{"compound": "Rb₂GeClBr₃", "space_group": "Immm", "method": "DFT-PBEsol", "bulk modulus [GPa]": 19}
{"compound": "Zr2AlIn", "space_group": "Pmmm", "method": "PET-OMAD-S (machine-learned potential)", "bulk modulus [GPa]": 101}
{"compound": "ScWF₆", "space_group": "Fm3̄m", "method": "SevenNet-0 (machine-learned potential)", "bulk modulus [GPa]": 74}
{"compound": "Nb₃Ir", "space_group": "Pm3̄n", "method": "DFT-PBEsol", "bulk modulus [GPa]": 241}
{"compound": "Zr4PdAu", "space_group": "I422", "method": "DFT-PBEsol", "bulk modulus [GPa]": 136}
{"compound": "SrCaN12", "space_group": "F222", "method": "DFT-PBEsol", "bulk modulus [GPa]": 45}
{"compound": "Ti₂Bi₅S₁₂", "space_group": "C2/m", "method": "MACE-MPA-0 (machine-learned potential)", "bulk modulus [GPa]": 47}
{"compound": "WRh", "space_group": "P4/nmm", "method": "PET-OMAD-S (machine-learned potential)", "bulk modulus [GPa]": 289}
{"compound": "Mg2NbRh4In", "space_group": "P4/mmm", "method": "DFT-PBEsol", "bulk modulus [GPa]": 173}
{"compound": "GaAlO₃", "space_group": "R3̄", "method": "PET-OMAD-S (machine-learned potential)", "bulk modulus [GPa]": 224}
{"compound": "Ga₂SbSe₄", "space_group": "I4/m", "method": "DFT-PBEsol", "bulk modulus [GPa]": 24}
{"compound": "CaCu₂O₃", "space_group": "Cmmm", "method": "DFT-PBEsol", "bulk modulus [GPa]": 118}
{"compound": "Ti2Pt2TlSb", "space_group": "I-42d", "method": "PET-OMat-S (machine-learned potential)", "bulk modulus [GPa]": 135}
{"compound": "Cu₃Pt", "space_group": "Pm3̄m", "method": "PET-OMAD-S (machine-learned potential)", "bulk modulus [GPa]": 185}
{"compound": "Ta₂WTi₂", "space_group": "I4mm", "method": "DFT-PBEsol", "bulk modulus [GPa]": 174}
{"compound": "BaLa₂HfO₆", "space_group": "R3", "method": "DFT-r2SCAN", "bulk modulus [GPa]": 106}
{"compound": "VRh", "space_group": "Cmcm", "method": "DFT-PBEsol", "bulk modulus [GPa]": 256}
{"compound": "La3In2", "space_group": "Immm", "method": "BLYP", "remark": "doubtful: it relaxed to a cell whose proportions differ from the given one's by over 8%", "bulk modulus [GPa]": 36}
{"compound": "K3F2Cl", "space_group": "P-3m1", "method": "WC", "bulk modulus [GPa]": 27}
{"compound": "Ni2AuPb", "space_group": "Fm-3m", "method": "BEEF-vdW", "bulk modulus [GPa]": 104}
{"compound": "ZnCd₃Se₂Te₂", "space_group": "Cmm2", "method": "PET-OMat-S (machine-learned potential)", "bulk modulus [GPa]": 41}
{"compound": "ZrTiNi₂Ge₄", "space_group": "P4mm", "method": "HISS", "bulk modulus [GPa]": 139}
{"compound": "CuSbS4", "space_group": "C2/c", "method": "rVV10", "bulk modulus [GPa]": 21}
{"compound": "HfRh₂Cu", "space_group": "P4/mmm", "method": "DFT-PBEsol", "bulk modulus [GPa]": 215}